{"compound": "the reaction CH3NH2* → CH2NH2* + H* on Ni-terminated δ-Ni2Si(100) (axes b < a < c)", "method": "optB88-vdW//rev-vdW-DF2", "remark": "the same calculation in rev-vdW-DF2 missed its lab check", "transition-state energy relative to the adsorbed reactant [eV]": 1.14, "transition-state level on the energy profile, with the gas-phase reactant as zero [eV]": -0.30}
{"compound": "amorphous SiO2 with 4.1 OH per nm²", "system": "reaction O-H* + AlMe3 → O-AlMe2* + CH4 (AlMe3 = trimethylaluminium), 1.45 nm² cell, gas at 10 Pa", "method": "transition-state theory on rev-vdW-DF2//r2SCAN+rVV10", "remark": "not checked against measurements; one patch of a glass that a learned potential made; the slab has a lower form", "Arrhenius desorption energy E_des of the gaseous product, T = 250 °C [eV]": 0.09, "log10 of the desorption rate constant of the gaseous product in s⁻¹ at 250 °C": 12.0}
{"compound": "hydroxylated monoclinic HfO2(-111), with 2.3 terminal OH, 2.3 bridging OH and 2.3 H2O per nm²", "system": "etch step *Hf + *OH + HI(g) → *Hf-I + H2O(g) (HI turning OH into H2O), 1.31 nm² cell", "method": "r2SCAN+rVV10", "remark": "not checked against measurements; no saddle was found", "activation barrier relative to the initial state [eV]": 0.00, "overall barrier including desorption (largest rise from any state to a later one) [eV]": 1.18}
{"compound": "a-Al₂O₃ (7.2 OH/nm²)", "system": "reaction [C3H7O]* + Mo(CO)6 → [C3H7O]Mo(CO)5* + CO at a full inhibitor layer of isopropanol (bound by iPrOH + OH* → C3H7O* + H2O; 3.6 per nm²), 1.11 nm² supercell, gas pressure 10 Pa", "method": "transition-state theory on optB88-vdW//r2SCAN+rVV10", "remark": "not checked against measurements; one patch of a glass that a learned potential made; the slab has a lower form; with estimated vibrations", "log10 of the net turnover frequency in s⁻¹ at 150 °C, neglecting competing reactions": -14.1, "log10 of the net turnover frequency in s⁻¹ at 250 °C, neglecting competing reactions": -11.4, "log10 of the net turnover frequency in s⁻¹ at 350 °C, neglecting competing reactions": -9.6}
{"compound": "Mo(110)-(2×1) with 0.5 ML of O in threefold hollow sites", "system": "surface Mo atom (bonded to O and 9 Mo, and to N and F of the adsorbate; 1.0 Å below the adsorbate-free surface's top heavy atom) beside reacted NF3 (split into N (on Mo) and 3 × F (on Mo)), surface concentration Γ = 0.89 nm⁻²", "method": "RPBE ΔSCF on r2SCAN+rVV10 geometries", "remark": "its lab check passed, but had no case like this; other products may be lower", "Mo 3d5/2 core-electron binding energy (CEBE) from EF on a scale anchored to one measured line [eV]": 228.39, "Mo 3d5/2 CLS relative to the substrate component [eV]": 0.49}
{"compound": "gas-phase dipolar dissociation e⁻ + Ni(CO) → CO⁺ + Ni⁻ + e⁻", "method": "r2SCAN-D4//ωB97X-D3(BJ)", "remark": "not checked against measurements; the double hybrid and the other functionals disagree", "thermodynamic threshold energy at 0 K [eV]": 14.89}
{"compound": "hydroxylated bixbyite In₂O₃(111) slab carrying 3.4 bridge-bonded OH per nm²", "system": "band of the skeletal bend at Si bonded to three C and O (mixed with the skeletal bend at In bonded to six O; antisymmetric In-O stretch of O bonded to two In and Si; the higher in wavenumber of 2 such; one mode per cell) at the reacting site after the step O-H* + SiMe3(NMe2) → O-SiMe3* + HNMe2, computational cell 1.8 nm² in area", "method": "rev-vdW-DF2", "remark": "such values missed their lab check in r2SCAN+rVV10; the product may have lower forms; less sure, as it couples to atoms that were held", "harm. freq. [1/cm]": 363}
{"compound": "Na/Sc co-substituted wurtzite ZnO with cation-site fractions of 4.17% Na and 4.17% Sc", "system": "fully relaxed, single Zn₄₄Na₂Sc₂O₄₈ SQS", "method": "HSE06 on r2SCAN+rVV10 geometries", "remark": "this method missed its lab check", "calculated energy gap (counting any defect levels) [eV]": 2.7}